Simulation summary

We ran DFT-r2SCAN on an In atom (bonded to 6 O; 3.77 Å from the defect) at interstitial H (charge -1; as H on metal; nearest metals Zn at 1.6 Å, Ga at 2.4 Å, Ga at 2.6 Å, Zn at 3.3 Å and Zn at 3.4 Å) in amorphous phase of InGaZnO4 (270 K/ps quench) (remark: such values missed their lab check, which had only other elements; a learned potential made the glass; usually not the lowest form at this charge; includes a lasting rearrangement of the glass) and found that its ¹¹⁵In NMR quadrupolar coupling parameter C_Q is 171 MHz and its EFG asymmetry parameter η is 0.81.